Nb2WMo in P4/mmm; HSE06; N(E) within ~0.2 eV of EF: 0.513 states/eV per atom; average Fermi velocity: 8.526 10⁵ m/s